Formula	Case	Functional	Remark	ΔG‡ at 25 °C (maximum rise in G from the reactants or any prior minimum) [kJ mol⁻¹]	per-bond log10 TST rate (rate in s⁻¹) for 1 M etchant at T = 25 °C
the aqueous cleavage of the Zn-S bond of Zn(OH)(H2O)2-SH (a cluster model of ZnS) by acid hydrolysis with H3O⁺	3 further explicit waters, etchant at 1 mol/L, hydrolysis	PBE0-D3(BJ)/SMD//B3LYP-D4	this method missed its lab check; the metal has fewer neighbors than in many solids, so may react far more easily than its film; the metal may hold too few waters; ωB97M-V's barriers on metals are below measured ones	65.5	1.3